Simulation summary

ωB97M(2)//ωB97M-V gives the gas-phase reaction Ti(NHMe)4 → TiH(NHMe)3 + HN=CH2 (remark: not checked against measurements; the saddle lies below the separated products) a one-step enthalpic barrier at 298 K of 182.2 kJ mol⁻¹.

r2SCAN-D4//PBE0-D3(BJ) predicts that the gas-phase reaction HfEt4 + H2S → HfEt3(SH) + C2H6 (remark: not checked against measurements; the barrier from the reactants' complex may be much higher) has an enthalpy of activation at 298 K (one step, relative to separated reactants) of -4.6 kJ mol⁻¹.

PBE0-D3(BJ) gives the gas-phase reaction Zn(OMe)2 + H2S → Zn(OMe)(SH) + MeOH (remark: not checked against measurements; the reactants first form a complex; the barrier from the reactants' complex may be much higher) an enthalpy of activation at 298 K (one step, relative to separated reactants) of -32.0 kJ mol⁻¹ and an Eyring activation entropy of one step at 298 K and 1 bar, with separated reactants as reference of -139 J/(mol K).

PW6B95-D3(BJ)//ωB97X-D3(BJ) gives the gas-phase reaction MoOCl4 + Si(OH)(OSiH3)3 → MoO(OH)Cl3 + SiCl(OSiH3)3 (second reactant: a molecular model of a lone silanol; surface modeled: silica) (remark: not checked against measurements) a ΔH‡ (298 K, singlet path, vs. separated reactants) of 44.9 kJ mol⁻¹.

CCSD(T)//PBE0-D3(BJ) predicts that the gas-phase reaction Rh(C5Me5)(CO)2 + NH3 → Rh(NH2)(CO)2 + C5Me5H (remark: not checked against measurements; the saddle lies below the separated products; the barrier from the reactants' complex may be much higher) has an enthalpy of activation at 298 K (one step, relative to separated reactants) of 149.4 kJ mol⁻¹.

PW6B95-D3(BJ)//ωB97X-D3(BJ) gives the gas-phase reaction SiCl3(CH2CH2CH3) + HOSiH2OSiH2OH → SiCl2(CH2CH2CH3)(OSiH2OSiH2OH) + HCl (second reactant: a molecular model of a pair of neighbouring silanols; surface modeled: silica) (remark: not checked against measurements; a proton relay through the neighboring OH wasn't searched, and can be far lower; part of the path wasn't followed, so the barrier may be higher) a ΔH‡ (298 K, singlet path, vs. separated reactants) of 49.4 kJ mol⁻¹.

ωB97M-V//PBE0-D3(BJ) gives the gas-phase reaction Nb(OEt)5 + HF → NbF(OEt)4 + EtOH (remark: not checked against measurements; the reactants first form a complex; a lower saddle may have been missed; the barrier from the reactants' complex may be much higher) an enthalpy of activation at 298 K (one step, relative to separated reactants) of -34.6 kJ mol⁻¹, a one-step Gibbs activation energy at 298 K and 1 bar with respect to the free reactants of 13 kJ mol⁻¹, a one-step Gibbs activation energy at 500 K and 1 bar with respect to the free reactants of 45 kJ mol⁻¹ and a one-step Gibbs activation energy at 700 K and 1 bar with respect to the free reactants of 77 kJ mol⁻¹.

CCSD(T)//ωB97M-V predicts that the gas-phase reaction WBr4 + H2 → WHBr3 + HBr (remark: not checked against measurements; oxidative addition wasn't searched) has an enthalpy of activation at 298 K (one step, relative to separated reactants) of 117.7 kJ mol⁻¹.

r2SCAN-D4//PBE0-D3(BJ) gives the gas-phase reaction AlMe2(OEt) → AlHMe2 + MeCHO (remark: not checked against measurements; the saddle lies below the separated products) a one-step enthalpic barrier at 298 K of 143.5 kJ mol⁻¹.

r2SCAN-D4//ωB97X-D3(BJ) gives the gas-phase oxidative addition Rh(MeCp) + H2O → RhH(MeCp)(OH) (remark: the same calculation in ωB97M-V missed its lab check on activation energies) a ΔH‡ (298 K, singlet path, vs. separated reactants) of -21.6 kJ mol⁻¹.

PW6B95-D3(BJ)//ωB97X-D3(BJ) predicts that the gas-phase oxidative addition CuCp + Si2H6 → Cu(SiH3)2Cp (remark: the same calculation in ωB97M-V missed its lab check on activation energies) has a ΔH‡ (298 K, singlet path, vs. separated reactants) of -91.8 kJ mol⁻¹.

PBE0-D3(BJ) gives the gas-phase reaction InEtCl2 → InHCl2 + C2H4 (remark: not checked against measurements) a one-step enthalpic barrier at 298 K of 204.5 kJ mol⁻¹ and an entropy of activation at 298 K and 1 bar (one step) of -18 J/(mol K).

PW6B95-D3(BJ)//ωB97X-D3(BJ) predicts that the ligand redistribution AlH(CH3)2(g) + SiH2I2(g) → Al(CH3)2I(g) + SiH3I(g) (remark: not checked against measurements) has a ΔH‡ (298 K, singlet path, vs. separated reactants) of -15.6 kJ mol⁻¹.

ωB97M-V//PBE0-D3(BJ) gives the gas-phase reaction Si(NCO)4 + NH3 → Si(NCO)3(NH2) + HNCO (remark: not checked against measurements; the barrier from the reactants' complex may be much higher) an enthalpy of activation at 298 K (one step, relative to separated reactants) of 94.5 kJ mol⁻¹, a one-step Gibbs activation energy at 298 K and 1 bar with respect to the free reactants of 145 kJ mol⁻¹, a one-step Gibbs activation energy at 500 K and 1 bar with respect to the free reactants of 178 kJ mol⁻¹ and a one-step Gibbs activation energy at 700 K and 1 bar with respect to the free reactants of 211 kJ mol⁻¹.

CCSD(T)//PBE0-D3(BJ) gives the gas-phase reaction SiF(CH3)3 → Si(CH2)(CH3)2 + HF (remark: the same calculation in ωB97M-V missed its lab check on main-group barriers; the saddle lies below the separated products) an enthalpy barrier at 298 K for one step of 347.0 kJ mol⁻¹.

r2SCAN-D4//ωB97X-D3(BJ) predicts that the gas-phase reaction Hf(CH3O)3Cp + cyclo[CH2SiH2CH2SiH2] → Hf(CH2SiH2CH2SiH2OCH3)(CH3O)2Cp (second reactant: a molecular model of a carbosilane ring of two Si; surface modeled: a low-k organosilicate) (remark: not checked against measurements) has a ΔH‡ (298 K, singlet path, vs. separated reactants) of 43.5 kJ mol⁻¹.

ωB97M(2)//PBE0-D3(BJ) gives the gas-phase reaction TaF4(NEtMe) → TaHF4 + MeN=CHMe (remark: not checked against measurements; the saddle lies below the separated products) a one-step enthalpic barrier at 298 K of 166.3 kJ mol⁻¹.

CCSD(T)//PBE0-D3(BJ) predicts that the gas-phase reaction BH2(OEt) → BH + EtOH (remark: not checked against measurements; the saddle lies below the separated products) has a one-step enthalpic barrier at 298 K of 455.0 kJ mol⁻¹.

ωB97M-V//PBE0-D3(BJ) gives the gas-phase reaction Zr(OEt)4 + H2S → Zr(OEt)3(SH) + EtOH (remark: not checked against measurements; the saddle lies below the separated products; the barrier from the reactants' complex may be much higher) an enthalpy of activation at 298 K (one step, relative to separated reactants) of 11.0 kJ mol⁻¹, a one-step Gibbs activation energy at 298 K and 1 bar with respect to the free reactants of 59 kJ mol⁻¹, a one-step Gibbs activation energy at 500 K and 1 bar with respect to the free reactants of 91 kJ mol⁻¹ and a one-step Gibbs activation energy at 700 K and 1 bar with respect to the free reactants of 123 kJ mol⁻¹.

r2SCAN-D4//ωB97X-D3(BJ) predicts that the gas-phase abstraction BBr3 + H → BBr2 + HBr (remark: the same calculation in ωB97M-V missed its lab check on activation energies) has an enthalpic barrier at 298 K from infinitely separated reactants along the doublet reaction path of 39.2 kJ mol⁻¹.

CCSD(T)//ωB97X-D3(BJ) gives the gas-phase ligand exchange TaCl5 + SiH2I2 → TaCl4I + SiH2ClI (remark: not checked against measurements; its basis overbinds saddles with such heavy atoms, so the barrier is probably too low) a ΔH‡ (298 K, singlet path, vs. separated reactants) of 60.6 kJ mol⁻¹.

r2SCAN-D4//PBE0-D3(BJ) gives the gas-phase reaction Ir(allyl)(CO)2 + NH3 → Ir(NH2)(CO)2 + propene (remark: not checked against measurements; the saddle lies below the separated products; the barrier from the reactants' complex may be much higher) an enthalpy of activation at 298 K (one step, relative to separated reactants) of 36.9 kJ mol⁻¹.

PBE0-D3(BJ)//ωB97X-D3(BJ) predicts that the gas-phase addition MoO2(acac)2 + SiH4 → MoH(O)(SiH3O)(acac)2 (acac: acetylacetonate) (remark: not checked against measurements) has a ΔH‡ (298 K, singlet path, vs. separated reactants) of 116.1 kJ mol⁻¹.

ωB97M(2)//PBE0-D3(BJ) predicts that the gas-phase reaction Zr(NEt2)4 + H2S → Zr(NEt2)3(SH) + HNEt2 (remark: not checked against measurements; the barrier from the reactants' complex may be much higher) has an enthalpy of activation at 298 K (one step, relative to separated reactants) of 3.8 kJ mol⁻¹.